First-principles data

AlNO4 (P3221)
functional: DFT (PBEsol)
shear modulus (Hill average): 36.59 GPa
Young's modulus (Hill average): 94.84 GPa
elastic constant C11: 104.9 GPa
elastic constant C12: 50.07 GPa
elastic constant C13: 51.50 GPa

GaLiS₂ (P3m1)
functional: DFT (PBE)
shear modulus (Hill average): 17.46 GPa
Young's modulus (Hill average): 45.42 GPa
elastic constant C11: 78.84 GPa
elastic constant C12: 36.19 GPa
elastic constant C13: 17.81 GPa

Zn₂MgTe₃ (P3m1)
functional: r2SCAN meta-GGA
shear modulus (Hill average): 19.78 GPa
Young's modulus (Hill average): 51.71 GPa
elastic constant C11: 75.55 GPa
elastic constant C12: 30.49 GPa
elastic constant C13: 26.58 GPa

cubic Laves phase Pt₂Na
functional: DFT (PBEsol)
shear modulus (Hill average): 77.59 GPa
Young's modulus (Hill average): 196.8 GPa
elastic constant C11: 219.8 GPa
elastic constant C12: 102.7 GPa
elastic constant C44: 93.68 GPa
Poisson's ratio (Hill average): 0.269

AlInO₃ (R3m)
functional: MACE-MPA-0 (machine-learned potential)
shear modulus (Hill average): 83.66 GPa
Young's modulus (Hill average): 217.0 GPa
elastic constant C11: 273.9 GPa
elastic constant C12: 142.8 GPa
elastic constant C13: 116.7 GPa
elastic constant C33: 305.5 GPa

ZrTiSrBaO₆ (Pmmm)
functional: DFT (PBEsol)
shear modulus (Hill average): 95.74 GPa
Young's modulus (Hill average): 242.3 GPa

L21 GaFeCo₂
functional: PET-OMat-S (machine-learned potential)
shear modulus (Hill average): 85.50 GPa
Young's modulus (Hill average): 223.4 GPa
elastic constant C11: 252.3 GPa
elastic constant C12: 162.5 GPa
elastic constant C44: 131.4 GPa
Poisson's ratio (Hill average): 0.306

AlGaIn₂Sb₄ (Pm)
functional: PET-OMAD-S (machine-learned potential)
shear modulus (Hill average): 21.86 GPa
Young's modulus (Hill average): 56.43 GPa

wurtzite AlAs (P6₃mc)
functional: DFT (PBEsol)
shear modulus (Hill average): 37.86 GPa
Young's modulus (Hill average): 96.70 GPa
elastic constant C11: 128.1 GPa
elastic constant C12: 50.61 GPa
elastic constant C13: 36.69 GPa
measured: AlAs (F-43m): shear modulus 44 GPa, Young's modulus 116 GPa

Ti₂Hf₂C₃N (R3̄m)
functional: PET-OMAD-S (machine-learned potential)
shear modulus (Hill average): 176.9 GPa
Young's modulus (Hill average): 425.5 GPa
elastic constant C11: 465.6 GPa
elastic constant C12: 120.4 GPa
elastic constant C13: 130.8 GPa
elastic constant C33: 452.5 GPa

V6CuNi (Pm-3)
functional: MACE-MPA-0 (machine-learned potential)
shear modulus (Hill average): 56.46 GPa
Young's modulus (Hill average): 148.6 GPa
elastic constant C11: 225.6 GPa
elastic constant C12: 88.87 GPa
elastic constant C44: 49.68 GPa
Poisson's ratio (Hill average): 0.316

ordered Zn₀.₇₅Cd₀.₂₅Te (P4̄3m)
functional: AM05
shear modulus (Hill average): 20.65 GPa
Young's modulus (Hill average): 53.70 GPa
elastic constant C11: 62.54 GPa
elastic constant C12: 35.93 GPa
elastic constant C44: 27.72 GPa